DFT results

gaseous Ga(NEtMe)2⁺, singlet, cation of: bis(ethylmethylamido)gallium by ωB97X-D3(BJ) -> Hirshfeld charge on the Ga atom 0.70 e, Hirshfeld charge on each ethylmethylamido ligand 0.15 e